{"compound": "orthorhombic PtFr₂Sb", "space_group": "Amm2", "method": "r2SCAN+rVV10", "dNN(Pt–Sb) [angstrom]": 2.56, "dNN(Fr–Pt) [angstrom]": 3.48}
{"compound": "tetragonal CaBa₃F₈", "space_group": "I4/mmm", "method": "r²SCAN", "electron density-of-states effective mass [m_e]": 0.93, "conduction-band effective DOS at 300 K [cm⁻³]": 2.3e+19, "CB1–CB2 separation [eV]": 0.39, "hole effective mass mh* [m_e]": 4.6, "density of states effective mass of holes [m_e]": 11, "valence band effective density of states Nv at 300 K [cm⁻³]": 9.2e+20}
{"compound": "tetragonal PdNd₂BaO₅", "space_group": "P4/mbm", "method": "r2SCAN shifted to the HSE06 gap", "ordinary refractive index at 589 nm": 2.19, "refractive index nc at 589 nm": 2.26}
{"compound": "monoclinic SnSc₂K₂O₆", "space_group": "C2/m", "method": "r²SCAN", "electron density-of-states effective mass [m_e]": 0.59, "conduction-band effective DOS at 300 K [cm⁻³]": 1.1e+19, "CB1–CB2 separation [eV]": 1.04, "hole effective mass mh* [m_e]": 3.5, "density of states effective mass of holes [m_e]": 5.6, "valence band effective density of states Nv at 300 K [cm⁻³]": 3.3e+20}
{"compound": "orthorhombic Ga₂NiTm", "space_group": "Cmcm", "method": "r²SCAN", "stiffness matrix element C44 [GPa]": 69.0, "stiffness matrix element C55 [GPa]": 107, "stiffness matrix element C66 [GPa]": 50.1}
{"compound": "orthorhombic IrYbSi", "space_group": "Pnma", "method": "r²SCAN", "zz component of the Si electric-field-gradient tensor in its principal axis system [×10²¹ V/m²]": 2.08, "EFG asymmetry parameter η at the Si site": 0.12}
{"compound": "monoclinic ZrAgKTe₃", "space_group": "P2₁/m", "method": "r2SCAN+rVV10 shifted to the HSE06 gap", "refractive index at 589 nm in a direction 14° from the a axis": 3.17, "n (E ∥ b, λ = 589 nm)": 3.40, "RI at 589 nm (34° from the c axis)": 4.31}
{"compound": "orthorhombic SnBa₃As₄", "space_group": "Pnma", "method": "r2SCAN+rVV10", "mean Bader effective charge QB of Ba [e]": 1.32, "mean Bader effective charge QB of Sn [e]": 0.60, "mean Bader effective charge QB of As [e]": -1.14}